Computed values

| Crystal | Space group | Method | Crystal density [g/cc] | Formation energy with respect to competing phases [meV/atom] | E_coh per atom [eV/atom] | DOS at EF [per eV per atom] |
|---|---|---|---|---|---|---|
| RbCr2F6 | Fd-3m | DFT-PBE | 3.45 | 19 | 4.38 | 0.37 |
| Pd2Sn3Sb | R3m | DFT (r2SCAN) | 8.30 | 43 | 3.72 | 0.42 |